Calculated properties

r²SCAN+rVV10 gives RbCdRuCl₆ (C2, monoclinic) an average Rb Bader charge of 0.89 e, an average Cd Bader charge of 1.21 e, an average Ru Bader charge of 1.24 e and an average Cl Bader charge of -0.56 e.
r²SCAN+rVV10 gives C₃H₄KN₃OS₃ (P1̄, triclinic) an average K Bader charge of 0.87 e, an average C Bader charge of 0.75 e, an average O Bader charge of -1.24 e, an average N Bader charge of -1.31 e, an average H Bader charge of 0.55 e and an average S Bader charge of -0.04 e.